According to PET-OMAD-S (machine-learned potential), the copper bismuth aluminum selenide CuBi<sub>2</sub>AlSe<sub>5</sub> in #156 (remark: doubtful: it includes the strain energy of another functional's geometry) has a formation enthalpy of -0.38 eV/atom.
At the PET-OMat-S (machine-learned potential) level, the titanium cobalt nickel silicide Ti<sub>3</sub>Co<sub>2</sub>NiSi<sub>3</sub> in #38 (uniaxial strain ε = +1.5% along [100]) shows a V/N of 13.1 Å3/atom.
At the DFT (PBEsol) level, the tantalum vanadium nitride Ta<sub>2</sub>VN<sub>3</sub> in #174 (ε = +1.6% along [1-100], all other strain components zero) shows an avg. NN distance r<sub>NN</sub> of 2.053 Å, a min. Ta–1NN distance of 2.021 Å and a longest Ta bond length in the first coordination shell of 2.142 Å.
According to BLYP, NbTi2VSi4 in Pmm2 (remark: doubtful: the k-mesh, or the interpolation on it, may be too coarse) has a D(E) averaged from about 0.2 eV below to about 0.2 eV above E<sub>F</sub> of 0.619 states/eV per atom.
At the DFT (PBE) level, Na<sub>2</sub>YTe<sub>2</sub>F in #65 shows a softest optical mode frequency at q = 0 (negative if unstable) of 31.37 cm-1.
According to PET-MAD-S 1.6 (machine-learned potential), Al2Pb in P-3m1 has an elastic constant C<sub>11</sub> of 65.12 GPa, an elastic constant C<sub>12</sub> of 44.65 GPa, an elastic constant C<sub>13</sub> of 42.68 GPa, an elastic constant C<sub>33</sub> of 77.08 GPa and an elastic constant C<sub>44</sub> of 0.84 GPa.
At the SevenNet-l3i5 (machine-learned potential) level, WTaGeSi<sub>3</sub> in #99 shows a polycrystalline shear modulus in the Voigt-Reuss-Hill approximation of 85.52 GPa, a modulus of elasticity (Hill average) of 224.5 GPa, an elastic constant C<sub>11</sub> of 264.1 GPa, an elastic constant C<sub>12</sub> of 194.9 GPa, an elastic constant C<sub>13</sub> of 119.3 GPa and an elastic constant C<sub>33</sub> of 407.1 GPa.
According to MACE-MPA-0 (machine-learned potential), Ga<sub>2</sub>AlB<sub>3</sub>N<sub>6</sub> in #156 (remark: doubtful: it includes the strain energy of another functional's geometry) has a formation enthalpy of -0.37 eV/atom.
According to DFT (PBEsol), Ag<sub>5</sub>AuSn<sub>2</sub> intermetallic in #38 has a V/N of 18.2 Å3/atom.
At the optB86b-vdW level, Ir2P in Fm-3m (remark: without LO-TO splitting) shows a highest Γ-point phonon frequency of 322 cm-1.
According to DFT (r2SCAN), NiW<sub>2</sub> intermetallic in #225 has a D(E) averaged from about 0.2 eV below to about 0.2 eV above E<sub>F</sub> of 1.169 states/eV per atom.
At the PET-MAD-S 1.6 (machine-learned potential) level, SiGeO4 in I41md (-2% uniaxial strain along [001]) shows a softest optical mode frequency at q = 0 (negative if unstable) of 191.2 cm-1.